Calculated properties

hybrid DFT (HSE06) predicts that Fe6Pt3PdNi2 (space group P4/mmm) has a total magnetic moment per atom of 1.8 μ_B/atom.